Simulation summary

1. Mg solute at the Σ9 (114)[1-10] STGB in bcc W, 1.17 at/nm² of solute: DFT-r2SCAN (remark: this method missed its lab check) segregation energy from its most stable site in bulk W (negative if bound) (most stable site) -1.36 eV